Pb3Zn2SeSTe3 in Cm was studied in PBEsol, where its m_h* (harmonic average over directions) equals 0.686 mₑ, its Hill-averaged shear modulus G_H equals 10.69 GPa, its E_VRH equals 27.93 GPa, its Γ-point frequency of the computational cell's topmost phonon branch equals 323.1 cm^-1, its mixing enthalpy with respect to Cm Pb3Zn2S2Te3 and Cm Pb3Zn2Se2Te3 equals -2.722 meV/atom and its VRH Poisson's ratio equals 0.306. Within PBEsol, CuHg2ScTe4 in Cm is found to have a m_h* (harmonic average over directions) of 0.592 mₑ, a Hill-averaged shear modulus G_H of 9.47 GPa, an E_VRH of 26.39 GPa, a VRH Poisson's ratio of 0.393 and a polycrystalline P-wave velocity of 2.837 km s⁻¹. RbIrS2 in R-3m was studied in r2SCAN, where its m_h* (harmonic average over directions) equals 0.859 mₑ. BaPb2Te3 in P-3m1 was studied in AM05, where its m_h* (harmonic average over directions) equals 0.271 mₑ. Within LDA, CdPbSSe in P-6m2 is found to have a m_h* (harmonic average over directions) of 0.327 mₑ, a Hill-averaged shear modulus G_H of 18.29 GPa, an E_VRH of 50.52 GPa, an elastic stiffness c11 of 92.34 GPa and an elastic stiffness c12 of 55.83 GPa. LiInC in F-43m was studied in PBEsol+D3(BJ) (remark: doubtful: the gap is so narrow that the bands may be inverted), where its m_h* (harmonic average over directions) equals 0.092 mₑ. Within r²SCAN+D3(BJ), LaScO3 in P-6m2 is found to have a m_h* (harmonic average over directions) of 1.541 mₑ. Within rev-vdW-DF2, AgGaSTe in I212121 is found to have a m_h* (harmonic average over directions) of 0.518 mₑ. Within r²SCAN-L, BeMgCd2Se4 in P-42m is found to have a m_h* (harmonic average over directions) of 0.415 mₑ. Within N12, LiAlSn2O6 in R3 (remark: doubtful) is found to have a m_h* (harmonic average over directions) of 2.167 mₑ. Ag2PAsO6 in P-1 was studied in r2SCAN (remark: doubtful), where its m_h* (harmonic average over directions) equals 2.170 mₑ. Sc2GeMoO8 in I-4 was studied in PBEsol (remark: doubtful), where its m_h* (harmonic average over directions) equals 2.449 mₑ. Within PBEsol, Ag2ZnSiS2TeSe in P1 is found to have a m_h* (harmonic average over directions) of 0.709 mₑ, a Hill-averaged shear modulus G_H of 18.94 GPa, an E_VRH of 51.49 GPa, a Γ-point frequency of the computational cell's topmost phonon branch of 481.0 cm^-1, a mixing enthalpy with respect to C2 Ag2ZnSiS2Te2 and C2 Ag2ZnSiS2Se2 of 3.056 meV/atom and a VRH Poisson's ratio of 0.359. Within r2SCAN, Li2ThGeSeS3 in Pm is found to have a m_h* (harmonic average over directions) of 0.450 mₑ and a Γ-point frequency of the computational cell's topmost phonon branch of 317.2 cm^-1. InGaBAs3 in Cm was studied in r²SCAN+rVV10, where its m_h* (harmonic average over directions) equals 0.105 mₑ. Within mBJ, ordered Ga0.75Al0.25Sb0.5As0.5 in Amm2 is found to have a m_h* (harmonic average over directions) of 0.155 mₑ. Sr2GeSe3 in P-3m1 was studied in MS0 (remark: doubtful), where its m_h* (harmonic average over directions) equals 1.074 mₑ. GaAl4As2Sb3 in I-4m2 was studied in r2SCAN, where its m_h* (harmonic average over directions) equals 0.201 mₑ, its Hill-averaged shear modulus G_H equals 36.41 GPa, its E_VRH equals 91.32 GPa, its elastic stiffness c11 equals 117.2 GPa and its elastic stiffness c12 equals 23.71 GPa. Within PBEsol, ordered In0.8Ga0.2P in I-4 is found to have a m_h* (harmonic average over directions) of 0.137 mₑ, a Hill-averaged shear modulus G_H of 35.50 GPa, an E_VRH of 91.10 GPa, an elastic stiffness c11 of 109.5 GPa and an elastic stiffness c12 of 45.81 GPa. Within r²SCAN+D4, ordered Bi2Te2Se0.5S0.5 in P2/m is found to have a m_h* (harmonic average over directions) of 0.233 mₑ and a mixing enthalpy with respect to R-3m Bi2Te2Se and R-3m Bi2Te2S of 2.283 meV/atom. Cu2ZnSiO4 in C2/m was studied in r²SCAN+D3(BJ) (remark: doubtful), where its m_h* (harmonic average over directions) equals 2.125 mₑ. InGa2Te2Se in Cm was studied in r²SCAN+rVV10, where its m_h* (harmonic average over directions) equals 0.611 mₑ. Within PBEsol, ordered Mg0.5Hg0.25Zn0.25S in I-42m is found to have a m_h* (harmonic average over directions) of 0.436 mₑ, a Hill-averaged shear modulus G_H of 20.49 GPa, an E_VRH of 55.45 GPa, an elastic stiffness c11 of 79.99 GPa, an elastic stiffness c12 of 56.58 GPa and an elastic stiffness c13 of 54.34 GPa. Within PBEsol, half-Heusler TaFeSb is found to have a m_h* (harmonic average over directions) of 0.927 mₑ, a Hill-averaged shear modulus G_H of 95.82 GPa, an E_VRH of 246.7 GPa, an elastic stiffness c11 of 357.4 GPa and an elastic stiffness c12 of 111.2 GPa.